MgPd7As2Te2 in I4/mmm, Si_As defect, 1 in 4 by HSE06 => energy of substitution 0.1 eV
Ca3In4Ge2 in P31m, Pb_In defect (12-fold site), 1 in 12 by r2SCAN => energy of substitution 0.4 eV
Ca2Ir3RhP4 in C222, As_P defect (site 1 of 3), 1 in 12 by HSE06 => energy of substitution 0.8 eV
TaNbAsP in Cc, Pb substituting for As (site 1 of 2), 1 in 8 by PBEsol => energy of substitution 3.3 eV